First-principles data

* VPd2Ag (P4/mmm): PET-OMAD-S (machine-learned potential) softest optical mode frequency at q = 0 (negative if unstable) 96.57 cm^-1
* NaMg2AlS4 (I-42m), -2.4% biaxial strain in the (100) plane: r²SCAN+D3(BJ) softest optical mode frequency at q = 0 (negative if unstable) 113.0 cm^-1, average high-frequency dielectric constant 3.802, long-wavelength refractive index n∞ averaged over polarisation directions 1.950